Calculated properties

According to PBE, GeSiN$_2$O (No. 4) has a mean distance from Ge to its 4 nearest neighbours of 1.826 Å.